First-principles data

- rhombohedral KLi6BiO6 in R-3m: r2SCAN meta-GGA per-axis rms displacement of K atoms from equilibrium at 0 K 0.064 Å, per-axis rms displacement of Li atoms from equilibrium at 0 K 0.077 Å, per-axis rms displacement of Bi atoms from equilibrium at 0 K 0.027 Å, per-axis rms displacement of O atoms from equilibrium at 0 K 0.057 Å
- tetragonal SrCuSeF in P4/nmm: r2SCAN meta-GGA per-axis rms displacement of Sr atoms from equilibrium at 0 K 0.042 Å, per-axis rms displacement of Cu atoms from equilibrium at 0 K 0.061 Å, per-axis rms displacement of Se atoms from equilibrium at 0 K 0.044 Å, per-axis rms displacement of F atoms from equilibrium at 0 K 0.062 Å
- tetragonal Na2PdCl4 in P4/ncc: r2SCAN meta-GGA per-axis rms displacement of Na atoms from equilibrium at 0 K 0.077 Å, per-axis rms displacement of Pd atoms from equilibrium at 0 K 0.045 Å, per-axis rms displacement of Cl atoms from equilibrium at 0 K 0.063 Å
- rhombohedral Ba6Y2W3O18 in R-3m: r2SCAN meta-GGA per-axis rms displacement of Ba atoms from equilibrium at 0 K 0.038 Å, per-axis rms displacement of Y atoms from equilibrium at 0 K 0.033 Å, per-axis rms displacement of W atoms from equilibrium at 0 K 0.027 Å, per-axis rms displacement of O atoms from equilibrium at 0 K 0.063 Å
- triclinic La3InCrS7 in P1: r2SCAN meta-GGA per-axis rms displacement of La atoms from equilibrium at 0 K 0.039 Å, per-axis rms displacement of In atoms from equilibrium at 0 K 0.041 Å, per-axis rms displacement of Cr atoms from equilibrium at 0 K 0.050 Å, per-axis rms displacement of S atoms from equilibrium at 0 K 0.054 Å
- rhombohedral MgNi4O8 in R-3m: r2SCAN+U per-axis rms displacement of Mg atoms from equilibrium at 0 K 0.049 Å, per-axis rms displacement of Ni atoms from equilibrium at 0 K 0.034 Å, per-axis rms displacement of O atoms from equilibrium at 0 K 0.049 Å
- tetragonal SnSi2As4 in P-42m: r2SCAN meta-GGA per-axis rms displacement of Sn atoms from equilibrium at 0 K 0.038 Å, per-axis rms displacement of Si atoms from equilibrium at 0 K 0.051 Å, per-axis rms displacement of As atoms from equilibrium at 0 K 0.044 Å
- Ba2YInTe5 in Cmc21: r2SCAN+rVV10 per-axis rms displacement of Ba atoms from equilibrium at 0 K 0.043 Å, per-axis rms displacement of Y atoms from equilibrium at 0 K 0.043 Å, per-axis rms displacement of In atoms from equilibrium at 0 K 0.044 Å, per-axis rms displacement of Te atoms from equilibrium at 0 K 0.042 Å
- monoclinic Cs3Co2F9 in C2/c: r2SCAN+U per-axis rms displacement of Cs atoms from equilibrium at 0 K 0.048 Å, per-axis rms displacement of Co atoms from equilibrium at 0 K 0.046 Å, per-axis rms displacement of F atoms from equilibrium at 0 K 0.071 Å
- C40 TiSi2 in P6222: r2SCAN meta-GGA per-axis rms displacement of Ti atoms from equilibrium at 0 K 0.037 Å, per-axis rms displacement of Si atoms from equilibrium at 0 K 0.049 Å
- monoclinic V2O3(OH)2 in C2/m: r2SCAN+U+rVV10 per-axis rms displacement of V atoms from equilibrium at 0 K 0.042 Å, per-axis rms displacement of O atoms from equilibrium at 0 K 0.057 Å, per-axis rms displacement of H atoms from equilibrium at 0 K 0.128 Å
- matlockite (PbClF) in P4/nmm: r2SCAN meta-GGA per-axis rms displacement of Pb atoms from equilibrium at 0 K 0.039 Å, per-axis rms displacement of Cl atoms from equilibrium at 0 K 0.062 Å, per-axis rms displacement of F atoms from equilibrium at 0 K 0.068 Å